DFT results

| crystal | case | theory | energy relative to the unstrained cell [meV/atom] | mean in-plane stress, positive in tension [GPa] |
|---|---|---|---|---|
| L10 VIr | (100) in-plane biaxial strain of +0.5% | MACE-MPA-0 (machine-learned potential) | 1.140 | 2.609 |